Simulation summary

Within PET-MAD-S 1.6 (machine-learned potential), ScAg$_2$GaS$_4$ [P1] is found to have a Voigt–Reuss–Hill shear modulus of 12.08 GPa, a Young's modulus (Voigt–Reuss–Hill average) of 33.82 GPa, an ω$_{max}$(Γ) of the simulation cell of 381.8 cm^-1, a total energy with respect to the I$\bar{4}$-ordered phase of -2.053 meV per atom, a ν$_{VRH}$ of 0.400 and an aggregate compressional wave velocity V$_P$ of 4.163 km/s.
Nb4W2Si3Ge [Amm2] was studied in SOGGA, where its calculated E$_g$ equals 0.00 eV.
Within rev-vdW-DF2, SeO2 [I41/amd] (remark: doubtful) is found to have an energy per atom referenced to the P1 structure of 331.3 meV per atom.
Within vdW-DF-C09, La4IrO7 [C2/m] (remark: doubtful: it includes the strain energy of another functional's geometry) is found to have a formation enthalpy of -3.17 eV/atom.
C$_5$H$_6$O$_2$ [P2$_1$/c] (4.5 GPa) was studied in r²SCAN+D3(BJ), where its lowest ω$_{opt}$(Γ) (< 0 if imaginary) equals 67.98 cm^-1.
Pu2Pt2Pb [P4/mbm] was studied in GGA-PBEsol, where its C13 equals 94.81 GPa, its C33 equals 139.6 GPa, its C44 equals 45.44 GPa, its maximum local spin moment equals 4.724 μB, its ν$_{VRH}$ equals 0.351 and its aggregate compressional wave velocity V$_P$ equals 3.133 km/s.
Within r²SCAN, Ru4AuGa5 [P4/mmm] is found to have a density of states N(E) averaged over approximately E$_F$ ± 0.2 eV of 0.517 states/eV per atom.
Hf$_4$Co$_2$Cu [R$\bar{3}$m] (+2.4% strain applied along the [0001] axis) was studied in GGA-PBEsol, where its density of states N(E) averaged over approximately E$_F$ ± 0.2 eV equals 0.990 states/eV per atom, its strain energy E$_s$ equals 2.390 meV per atom and its uniaxial normal stress (compression negative) equals 1.921 GPa.
KAgTlAlS4 [I-4] was studied in HSEsol, where its calculated direct band gap equals 2.475 eV.
Within r²SCAN+D3(BJ), C$_{14}$H$_{14}$N$_4$O$_4$ [P$\bar{1}$] ((001)-plane biaxial strain: +3%) is found to have a unit cell dimension a of 4.773 Å, a cell length b of 8.856 Å, a length of lattice vector c of 8.542 Å, a density of 1.492 g/cc, a mean nearest-neighbour distance of 1.135 Å and a minimum first-shell distance around N of 1.253 Å.
Mg$_3$CdPbSeTe$_4$ [Cm] was studied in GGA-PBEsol (remark: without LO-TO splitting), where its highest phonon wavenumber at q = 0 (without LO–TO splitting) equals 266 cm^-1.
Cu2ZrTe3 [P21/m] was studied in rVV10 (remark: without LO-TO splitting), where its highest phonon wavenumber at q = 0 (without LO–TO splitting) equals 221 cm^-1.